| Formula | Case | Method | Remark | Quadrupole coupling eQVzz/h of ¹¹⁵In [MHz] | Net spin on the atom (in its Voronoi cell) [electrons] |
|---|---|---|---|---|---|
| cubic indium(III) oxide | vacancy on the indium sublattice paired with a tungsten substitutional on indium, charge +1, spin 1/2, on the In site with 6 O at a mean 2.18 Å and the In site with 6 O at a mean 2.19 Å, about C1 symmetry, nucleus: In with 6 O at 2.11 to 2.22 Å, 2.16 Å from the atom with the most spin | PBEsol on HSE06 geometries | this charge is never the stable one | -101 | -0.005 |